Computed values

amorphous In-Ga oxide (In:Ga = 1:2), O atom (bonded to 2 In and 1 Ga; 3.93 Å from the defect) at interstitial H (charge +1; as a hydroxyl; nearest metals Ga at 2.3 Å, In at 2.7 Å, Ga at 3.1 Å, In at 3.3 Å and Ga at 3.3 Å) | r2SCAN (remark: not checked against measurements; a learned potential made the glass; without the cell's charged background, about 0.2 eV higher per unit of positive charge; with the core hole its sign may differ) | ΔEB(O 1s, initial state) with respect to the pristine-film O average 0.15 eV | initial-state O 1s core-level binding energy shift relative to the same atom in the defect-free structure 0.44 eV
amorphous In-Ga-Zn-O (In:Ga:Zn = 2:3:1), O vacancy holding one H (charge -1; with two electrons trapped on metals) | r2SCAN (remark: not checked against measurements; a learned potential made the glass; without the cell's charged background, about 0.2 eV higher per unit of positive charge; with the core hole its sign may differ; some sites may ionize in a larger cell; some sites aren't minima in HSE06; some sites include a lasting rearrangement of the glass; most sites are probably less stable than at charge +1) | defect-induced change in the average initial-state 1s binding energy of the same oxygen atoms within 4 Å of the defect (mean across 30 sites) -0.05 eV | initial-state O 1s binding energy shift (averaged over O atoms within 4 Å of the defect, relative to the same atoms in the defect-free structure, minimum of 30 sites) -0.21 eV | initial-state ΔEB(O 1s) (mean for the defect's O neighbors within 4 Å, referenced to the same atoms in the defect-free cell, highest of 30 sites) 0.12 eV
amorphous InZnO_x (In/Zn = 5/1), O atom (bonded to 4 In; 3.45 Å from the defect) at an O vacancy holding two H (charge 0; as two H on metals; the missing O was bonded to 3 In; nearest metals In at 2.0 Å, In at 2.3 Å, In at 2.5 Å, Zn at 2.9 Å and In at 3.4 Å) | r2SCAN (remark: not checked against measurements; a learned potential made the glass; with the core hole its sign may differ) | ΔEB(O 1s, initial state) with respect to the pristine-film O average 0.15 eV | initial-state O 1s core-level binding energy shift relative to the same atom in the defect-free structure 0.02 eV
amorphous GaZnO_x (Ga/Zn = 5/1), O atom (bonded to 3 Ga; 3.35 Å from the defect) at interstitial H (charge +1; as a hydroxyl; nearest metals Ga at 2.4 Å, Ga at 2.4 Å, Ga at 2.4 Å, Ga at 2.5 Å and Ga at 2.9 Å) | r2SCAN (remark: not checked against measurements; a learned potential made the glass; without the cell's charged background, about 0.2 eV higher per unit of positive charge; with the core hole its sign may differ) | ΔEB(O 1s, initial state) with respect to the pristine-film O average -0.56 eV | initial-state O 1s core-level binding energy shift relative to the same atom in the defect-free structure 0.02 eV
amorphous Ga-Zn oxide (Ga:Zn = 1:2), O atom (bonded to 2 Ga and 1 Zn; to 2 Ga and 2 Zn without the defect; 3.88 Å from the defect) at an O vacancy (charge 0; the missing O was bonded to 4 Zn; nearest metals Zn at 1.5 Å, Zn at 1.6 Å, Zn at 1.9 Å, Zn at 2.2 Å and Zn at 3.1 Å) | r2SCAN (remark: not checked against measurements; a learned potential made the glass; with the core hole its sign may differ) | ΔEB(O 1s, initial state) with respect to the pristine-film O average 0.04 eV | initial-state O 1s core-level binding energy shift relative to the same atom in the defect-free structure -0.05 eV
amorphous In-Ga-Zn-O (In:Ga:Zn = 3:2:1), O atom (bonded to 2 In and 2 Ga; 3.66 Å from the defect) at an O vacancy (charge 0; the missing O was bonded to 3 In and 1 Ga; nearest metals Ga at 1.6 Å, In at 2.0 Å, In at 2.6 Å, In at 2.6 Å and In at 3.6 Å) | r2SCAN (remark: not checked against measurements; a learned potential made the glass; with the core hole its sign may differ) | ΔEB(O 1s, initial state) with respect to the pristine-film O average 0.21 eV | initial-state O 1s core-level binding energy shift relative to the same atom in the defect-free structure 0.09 eV
amorphous In-Ga-Zn-O (In:Ga:Zn = 1:4:1), O atom (bonded to 1 In, 2 Ga and 1 Zn; 2.60 Å from the defect) at an O vacancy (charge 0; the missing O was bonded to 3 Ga and 1 Zn; nearest metals Ga at 1.4 Å, Ga at 1.8 Å, Ga at 2.4 Å, Zn at 2.5 Å and Ga at 3.7 Å) | r2SCAN (remark: not checked against measurements; a learned potential made the glass; with the core hole its sign may differ) | ΔEB(O 1s, initial state) with respect to the pristine-film O average 0.06 eV | initial-state O 1s core-level binding energy shift relative to the same atom in the defect-free structure -0.06 eV